Simulation summary

Compound	Case	Functional	Remark	Minimum Si–Co bond length [Å]	Length of the longest silicon–cobalt bond [Å]	Shortest Si–Si bond [Å]	Maximum Si–Si bond length [Å]	Si(surface)-Cl(adsorbate) bond distance [Å]
bare CoSi2(111), ending in a Si-Co-Si trilayer	surface Si atom (bonded to 3 Co and 2 Si, and to Cl of the adsorbate; level with the adsorbate-free surface's top heavy atom) beside reacted InCl3 (split into Cl2In (on Co and Si) and Cl (on Co and Si)), coverage 0.91 per nm²	r2SCAN+rVV10	other products may be lower	2.25	2.28	2.53	2.55	2.21